| formula | case | functional | remark | result |
|---|---|---|---|---|
| vapor-phase abstraction reaction of Nb(CH3)3Cl2 with hydrogen atoms producing Nb(CH3)3Cl and HCl | - | transition-state theory with Eckart tunneling on ωB97M-V//ωB97X-D3(BJ) | not checked against measurements | log10 of the per-collision reaction probability at 100 °C in the high-pressure limit -5.6; log10 of the per-collision reaction probability at 200 °C in the high-pressure limit -4.8; log10 of the per-collision reaction probability at 300 °C in the high-pressure limit -4.3; log10 of the per-collision reaction probability at 400 °C in the high-pressure limit -3.8 |
| the gas-phase reaction WF6 + cyclo[OSiH2OSiH2OSiH2OSiH2] → W(OSiH2OSiH2OSiH2OSiH2F)F5 | second reactant: a molecular model of a siloxane ring of four Si; surface modeled: silica | transition-state theory with Eckart tunneling on ωB97M-V//ωB97X-D3(BJ) | not checked against measurements; part of the path wasn't followed, so the barrier may be higher | log10 of the per-collision reaction probability at 100 °C in the high-pressure limit -16.6; log10 of the per-collision reaction probability at 200 °C in the high-pressure limit -14.4; log10 of the per-collision reaction probability at 300 °C in the high-pressure limit -12.9; log10 of the per-collision reaction probability at 400 °C in the high-pressure limit -11.9 |
| gas-phase reaction HN(CH3)2 + Si(CH3)(OSiH3)3 → CH4 + Si(OSiH3)3(N(CH3)2) | second reactant: a molecular model of a methyl; surface modeled: a low-k organosilicate | transition-state theory with Eckart tunneling on ωB97M-V//ωB97X-D3(BJ) | not checked against measurements | log10 of the per-collision reaction probability at 100 °C in the high-pressure limit -29.4; log10 of the per-collision reaction probability at 200 °C in the high-pressure limit -24.4; log10 of the per-collision reaction probability at 300 °C in the high-pressure limit -21.0; log10 of the per-collision reaction probability at 400 °C in the high-pressure limit -18.6 |
| the gas-phase silylation MoBr4 + SiH4 → Mo(SiH3)Br3 + HBr | - | transition-state theory with Eckart tunneling on ωB97M-V//ωB97X-D3(BJ) | not checked against measurements | log10 of the per-collision reaction probability at 100 °C in the high-pressure limit -21.7; log10 of the per-collision reaction probability at 200 °C in the high-pressure limit -17.7; log10 of the per-collision reaction probability at 300 °C in the high-pressure limit -15.1; log10 of the per-collision reaction probability at 400 °C in the high-pressure limit -13.2 |
| gas-phase reaction WF6 + Si(NH2)4 → W(NHSi(NH2)3)F5 + HF | second reactant: a molecular model of an amino group; surface modeled: silicon nitride | transition-state theory with Eckart tunneling on ωB97M-V//ωB97X-D3(BJ) | not checked against measurements; another of the model's groups binds in the highest saddle, which may lie too low | log10 of the per-collision reaction probability at 100 °C in the high-pressure limit -15.0; log10 of the per-collision reaction probability at 200 °C in the high-pressure limit -13.1; log10 of the per-collision reaction probability at 300 °C in the high-pressure limit -11.9; log10 of the per-collision reaction probability at 400 °C in the high-pressure limit -11.1 |
| gas-phase ligand-exchange reaction NbCl5 + SiH2Cl2 → NbHCl4 + SiHCl3 | - | transition-state theory with Eckart tunneling on ωB97M-V//ωB97X-D3(BJ) | not checked against measurements | log10 of the per-collision reaction probability at 100 °C in the high-pressure limit -14.7; log10 of the per-collision reaction probability at 200 °C in the high-pressure limit -12.8; log10 of the per-collision reaction probability at 300 °C in the high-pressure limit -11.5; log10 of the per-collision reaction probability at 400 °C in the high-pressure limit -10.6 |
| amorphous TiO2 with 4.1 OH per nm² | reaction O-H* + TiCl4 → O-TiCl3* + HCl at a full inhibitor layer of aniline (bound by aniline + OH* → C6H6N* + H2O; 2.7 per nm²), 1.46 nm² cell, gas at 10 Pa | transition-state theory on r²SCAN+rVV10 | not checked against measurements; one patch of a glass that a learned potential made; with estimated vibrations | log10 of the reaction probability at 250 °C 0.0 |
| clean Mo(110) surface | reaction MoO2Cl2 → MoO2Cl2* (between the inhibitors) at a full inhibitor layer of butanal (bound by butanal → C4H7O* + ½ H2; 5.9 per nm²), in-plane cell area 1.54 nm², pressure of the gas 10 Pa | transition-state theory on r²SCAN+rVV10 | not checked against measurements; from a constrained structure, not a true saddle; the top may be a constrained point on the way into the layer; with estimated vibrations | log10 of the reaction probability at 400 °C -9.4 |
| bare TiN(100) | reaction [C2H5O]* + Ru(EtCp)2 → EtCp* + [C2H5O]Ru(EtCp) (Ru(EtCp)2 = bis(ethylcyclopentadienyl)ruthenium) at a full inhibitor layer of ethanol (bound by EtOH → C2H5O* + ½ H2; 6.7 per nm²), less one molecule per cell,, 1.78 nm² cell, gas at 10 Pa | transition-state theory on rev-vdW-DF2//r²SCAN+rVV10 | not checked against measurements; a lower path may exist; from a constrained structure, not a true saddle; with estimated vibrations | log10 of the reaction probability at 250 °C -58.8 |
| clean Ru(0001) surface | reaction Hf(NO3)4 → HfN4O12* (with its ring open) at a full inhibitor layer of aniline (bound by aniline → C6H6N* + ½ H2; 1.9 per nm²), less one molecule per cell,, in-plane cell area 1.57 nm², pressure of the gas 10 Pa | transition-state theory on optB88-vdW//r²SCAN+rVV10 | not checked against measurements; from a constrained structure, not a true saddle; with estimated vibrations | log10 of the reaction probability at 250 °C 0.0 |
| a-Ta2O5 (4.7 OH/nm²) | reaction O-H* + Ru(EtCp)2 → O-Ru(EtCp)* + EtCpH (Ru(EtCp)2 = bis(ethylcyclopentadienyl)ruthenium) at a full inhibitor layer of bis(dimethylamino)dimethylsilane (bound by SiMe2(NMe2)2 + H* → SiC4H12N* + C2H7N; 3.1 per nm²), less one molecule per cell,, in-plane cell area 1.27 nm², pressure of the gas 10 Pa | transition-state theory on HSE06-D3(BJ)//r²SCAN+rVV10 | not checked against measurements; no saddle was found; one patch of a glass that a learned potential made; the products lie above the transition state; the slab has a lower form; with estimated vibrations | log10 of the reaction probability at 250 °C -18.6 |
| reaction of SiHCl3 with HCOOH to form SiHCl2OCHO and HCl in the gas phase | - | transition-state theory with Eckart tunneling on ωB97M-V//ωB97X-D3(BJ) | this method missed its lab check on rates | log10 of the per-collision reaction probability at 100 °C in the high-pressure limit -14.8; log10 of the per-collision reaction probability at 200 °C in the high-pressure limit -12.8; log10 of the per-collision reaction probability at 300 °C in the high-pressure limit -11.6; log10 of the per-collision reaction probability at 400 °C in the high-pressure limit -10.6 |
| the gas-phase oxidative addition RhCl(PF3)2 + CH4 → RhH(CH3)Cl(PF3)2 | - | transition-state theory with Eckart tunneling on ωB97M-V//ωB97X-D3(BJ) | this method missed its lab check on rates; part of the path wasn't followed, so the barrier may be higher; may be far slower at low pressure | log10 of the per-collision reaction probability at 100 °C in the high-pressure limit -11.7; log10 of the per-collision reaction probability at 200 °C in the high-pressure limit -10.0; log10 of the per-collision reaction probability at 300 °C in the high-pressure limit -8.9; log10 of the per-collision reaction probability at 400 °C in the high-pressure limit -8.1 |
| hydroxylated m-ZrO2(-111) with 4.5 × 10¹⁴ bridging OH/cm² | reaction Hf(NEtMe)4 → Hf(NEtMe)3* + NEtMe* (with further changes of bonds; Hf(NEtMe)4 = tetrakis(ethylmethylamido)hafnium), in-plane cell area 1.33 nm², pressure of the gas 10 Pa | transition-state theory on r²SCAN+rVV10 | this method missed its lab check on sticking probabilities; a higher saddle may lie on the way; an upper limit; no saddle was found | log10 of the reaction probability at 250 °C 0.0 |
| the gas-phase addition WOCl4 + SiH4 → WH(SiH3O)Cl4 | - | transition-state theory with Eckart tunneling on ωB97M-V//ωB97X-D3(BJ) | not checked against measurements; may be far slower at low pressure | log10 of the per-collision reaction probability at 100 °C in the high-pressure limit -18.7; log10 of the per-collision reaction probability at 200 °C in the high-pressure limit -15.6; log10 of the per-collision reaction probability at 300 °C in the high-pressure limit -13.6; log10 of the per-collision reaction probability at 400 °C in the high-pressure limit -12.1 |
| a-Al2O3 (7.2 OH/nm²) | reaction C6H13S* + H2 → HexSH + H* at a full inhibitor layer of hexanethiol (bound by HexSH + OH* → C6H13S* + H2O; 4.5 per nm²), in-plane cell area 1.11 nm², pressure of the gas 10 Pa | transition-state theory on ωB97M-V//r²SCAN+rVV10 | r2SCAN+rVV10 missed its lab check on layers' densities and losses; an upper limit; one patch of a glass that a learned potential made; the slab has a lower form | log10 of the reaction probability at 250 °C -20.8 |
| gas-phase reaction CoCp(CO) + HOSiH2OSiH2OH → CoH(OSiH2OSiH2OH)Cp(CO) | second reactant: a molecular model of a pair of neighbouring silanols; surface modeled: silica | transition-state theory with Eckart tunneling on ωB97M-V//ωB97X-D3(BJ) | not checked against measurements; a proton relay through the neighboring OH wasn't searched, and can be far lower; needs a change of spin, so may be far slower | log10 of the singlet-channel reaction efficiency k/k_coll at 100 °C in the high-pressure limit -19.1; log10 of the singlet-channel reaction efficiency k/k_coll at 200 °C in the high-pressure limit -16.8; log10 of the singlet-channel reaction efficiency k/k_coll at 300 °C in the high-pressure limit -15.3; log10 of the singlet-channel reaction efficiency k/k_coll at 400 °C in the high-pressure limit -14.2 |
| gas-phase reaction MoOF4 + cyclo[NHSiH2NHSiH2] → MoO(NHSiH2NHSiH2F)F3 | second reactant: a molecular model of a silazane ring of two Si; surface modeled: silicon nitride | transition-state theory with Eckart tunneling on ωB97M-V//ωB97X-D3(BJ) | not checked against measurements; a structure keeps a stray imaginary mode; overstated, as the saddle lies below the reactants | log10 of the per-collision reaction probability at 100 °C in the high-pressure limit -0.5; log10 of the per-collision reaction probability at 200 °C in the high-pressure limit -1.5; log10 of the per-collision reaction probability at 300 °C in the high-pressure limit -2.2; log10 of the per-collision reaction probability at 400 °C in the high-pressure limit -2.7 |
| reaction of TiF4 with Si2H6 to form Ti(SiH3)F3 and SiH3F in the gas phase | - | transition-state theory with Eckart tunneling on ωB97M-V//ωB97X-D3(BJ) | not checked against measurements | log10 of the per-collision reaction probability at 100 °C in the high-pressure limit -26.4; log10 of the per-collision reaction probability at 200 °C in the high-pressure limit -21.8; log10 of the per-collision reaction probability at 300 °C in the high-pressure limit -18.8; log10 of the per-collision reaction probability at 400 °C in the high-pressure limit -16.6 |
| reaction of ZnCl2 with HI to form ZnClI and HCl in the gas phase | - | transition-state theory with Eckart tunneling on ωB97M-V//ωB97X-D3(BJ) | this method missed its lab check on rates | log10 of the per-collision reaction probability at 100 °C in the high-pressure limit -3.8; log10 of the per-collision reaction probability at 200 °C in the high-pressure limit -3.6; log10 of the per-collision reaction probability at 300 °C in the high-pressure limit -3.4; log10 of the per-collision reaction probability at 400 °C in the high-pressure limit -3.2 |
| gas-phase oxidative addition of CH3CH2I to W(CO)5 to form W(C2H5)I(CO)5 | - | transition-state theory with Eckart tunneling on ωB97M-V//ωB97X-D3(BJ) | this method missed its lab check on rates; may be far slower at low pressure; backside and radical paths weren't searched | log10 of the per-collision reaction probability at 100 °C in the high-pressure limit -12.7; log10 of the per-collision reaction probability at 200 °C in the high-pressure limit -11.2; log10 of the per-collision reaction probability at 300 °C in the high-pressure limit -10.2; log10 of the per-collision reaction probability at 400 °C in the high-pressure limit -9.4 |
| Ni(dmap)2 + H → Ni(CH3N(CH3)CH2C(CH3)O)(dmap) + H2 abstraction channel in the gas phase | dmap: 1-dimethylamino-2-propoxide | transition-state theory with Eckart tunneling on ωB97M-V//ωB97X-D3(BJ) | not checked against measurements | log10 of the per-collision reaction probability at 100 °C in the high-pressure limit -2.5; log10 of the per-collision reaction probability at 200 °C in the high-pressure limit -2.3; log10 of the per-collision reaction probability at 300 °C in the high-pressure limit -2.2; log10 of the per-collision reaction probability at 400 °C in the high-pressure limit -2.1 |
| amorphous Si3N4 with 4.3 NH2 and 4.3 NH per nm² | reaction N-H* + Si2Cl6 → N-Si(SiCl3)Cl2* + HCl, 1.16 nm² cell, gas at 10 Pa | transition-state theory on ωB97M-V//r²SCAN+rVV10 | r2SCAN+rVV10 missed its lab check on sticking probabilities; its edge-sharing tetrahedra may be unusually reactive; one patch of a glass that a learned potential made; the slab has a lower form | log10 of the reaction probability at 250 °C -1.5 |
| gas-phase ligand-exchange reaction Al(CH3)2Cl + SiCl4 → Al(CH3)Cl2 + SiCl3CH3 | - | transition-state theory with Eckart tunneling on ωB97M-V//ωB97X-D3(BJ) | not checked against measurements | log10 of the per-collision reaction probability at 100 °C in the high-pressure limit -18.8; log10 of the per-collision reaction probability at 200 °C in the high-pressure limit -16.2; log10 of the per-collision reaction probability at 300 °C in the high-pressure limit -14.4; log10 of the per-collision reaction probability at 400 °C in the high-pressure limit -13.1 |
| the gas-phase reaction HF + Si(OSiH3)3 → H + SiF(OSiH3)3 | second reactant: a molecular model of an E′ centre, which is a threefold Si with an unpaired electron; surface modeled: silica | transition-state theory with Eckart tunneling on ωB97M-V//ωB97X-D3(BJ) | not checked against measurements | log10 of the per-collision reaction probability at 100 °C in the high-pressure limit -11.7; log10 of the per-collision reaction probability at 200 °C in the high-pressure limit -10.2; log10 of the per-collision reaction probability at 300 °C in the high-pressure limit -9.1; log10 of the per-collision reaction probability at 400 °C in the high-pressure limit -8.4 |
| abstraction reaction MoO2F2 + CH3 → MoO2F + CH3F in the gas phase | - | transition-state theory with Eckart tunneling on ωB97M-V//ωB97X-D3(BJ) | not checked against measurements | log10 of the per-collision reaction probability at 100 °C in the high-pressure limit -18.4; log10 of the per-collision reaction probability at 200 °C in the high-pressure limit -15.4; log10 of the per-collision reaction probability at 300 °C in the high-pressure limit -13.4; log10 of the per-collision reaction probability at 400 °C in the high-pressure limit -11.9 |
| abstraction reaction NbBr5 + CH3 → NbBr4 + CH3Br in the gas phase | - | transition-state theory with Eckart tunneling on ωB97M-V//ωB97X-D3(BJ) | not checked against measurements | log10 of the per-collision reaction probability at 100 °C in the high-pressure limit -5.0; log10 of the per-collision reaction probability at 200 °C in the high-pressure limit -4.6; log10 of the per-collision reaction probability at 300 °C in the high-pressure limit -4.4; log10 of the per-collision reaction probability at 400 °C in the high-pressure limit -4.2 |
| gas-phase reaction WF6 + Si(OCH3)(OSiH3)3 → W(CH3O)F5 + SiF(OSiH3)3 | second reactant: a molecular model of a methoxy group; surface modeled: silica | transition-state theory with Eckart tunneling on ωB97M-V//ωB97X-D3(BJ) | not checked against measurements; part of the path wasn't followed, so the barrier may be higher | log10 of the per-collision reaction probability at 100 °C in the high-pressure limit -14.5; log10 of the per-collision reaction probability at 200 °C in the high-pressure limit -13.0; log10 of the per-collision reaction probability at 300 °C in the high-pressure limit -12.0; log10 of the per-collision reaction probability at 400 °C in the high-pressure limit -11.3 |
| the gas-phase protolysis Al(CH3)3 + N2H4 → Al(NH2NH)(CH3)2 + CH4 | - | transition-state theory with Eckart tunneling on ωB97M-V//ωB97X-D3(BJ) | this method missed its lab check on rates | log10 of the per-collision reaction probability at 100 °C in the high-pressure limit -7.3; log10 of the per-collision reaction probability at 200 °C in the high-pressure limit -6.8; log10 of the per-collision reaction probability at 300 °C in the high-pressure limit -6.4; log10 of the per-collision reaction probability at 400 °C in the high-pressure limit -6.1 |
| gas-phase addition of Si2H6 to MoO2Cl2 to form MoO(SiH3O)(SiH3)Cl2 | - | transition-state theory with Eckart tunneling on ωB97M-V//ωB97X-D3(BJ) | not checked against measurements; may be far slower at low pressure | log10 of the per-collision reaction probability at 100 °C in the high-pressure limit -23.4; log10 of the per-collision reaction probability at 200 °C in the high-pressure limit -19.6; log10 of the per-collision reaction probability at 300 °C in the high-pressure limit -17.2; log10 of the per-collision reaction probability at 400 °C in the high-pressure limit -15.4 |
| clean W(110) surface | reaction HfCp(NMe2)3 → C11H22HfN3* + H* (by C-H scission; HfCp(NMe2)3 = (cyclopentadienyl)tris(dimethylamido)hafnium) at a full inhibitor layer of ethanol (bound by EtOH → C2H5O* + ½ H2; 6.7 per nm²), less one molecule per cell,, in-plane cell area 1.48 nm², pressure of the gas 10 Pa | transition-state theory on rev-vdW-DF2//r²SCAN+rVV10 | not checked against measurements; the inhibitors move aside, over an unknown barrier; the reference layer relaxed to a lower form; with estimated vibrations | log10 of the reaction probability at 250 °C -27.4 |
| oxidative addition (OA) reaction between gaseous Ru(dmbd)(CO)2 and NH3 that produces gaseous RuH(dmbd)(NH2)(CO)2 | dmbd: 2,3-dimethylbutadiene | transition-state theory with Eckart tunneling on ωB97M-V//ωB97X-D3(BJ) | this method missed its lab check on rates; may be far slower at low pressure | log10 of the per-collision reaction probability at 100 °C in the high-pressure limit -16.1; log10 of the per-collision reaction probability at 200 °C in the high-pressure limit -13.8; log10 of the per-collision reaction probability at 300 °C in the high-pressure limit -12.2; log10 of the per-collision reaction probability at 400 °C in the high-pressure limit -11.0 |